Calculated properties

Compound & Space group & Functional & Result & measured \\
\hline
(010)-oriented Ga$_3$SbTe$_3$ surface & Cm, monoclinic & r²SCAN+rVV10 & ionization potential 5.01 eV & - \\
YTh3 & C2/m & r²SCAN & bulk modulus 50 GPa & - \\
Ce$_2$Co$_{12}$Si$_7$ & P$\bar{6}$, hexagonal & r²SCAN & bulk modulus 180 GPa & - \\
zinc-blende ZnSe & - & r²SCAN & density 5.27 g/cm³; cohesive energy 2.85 eV/atom & density = 5.265 g/cm³, cohesive energy = 125 kcal/mol \\
MgSnP2 & I-42d & r²SCAN+rVV10 & magnetic moment 0.00 μB/atom & - \\
Ga$_4$SnS$_4$ & Pa$\bar{3}$, cubic & r²SCAN & formation energy -0.69 eV/atom & - \\
Bi$_3$SbTe$_6$ & R$\bar{3}$m, rhombohedral & HSE06+D3 & calculated band gap 0.46 eV & - \\
BeAl$_2$SiN$_4$ & I$\bar{4}$2m, tetragonal & the study of doping limits (r²SCAN, against HSE06's band edges) & n-type doping limit below the conduction-band bottom 0.22 eV; p-type doping limit above the valence-band top 2.49 eV & - \\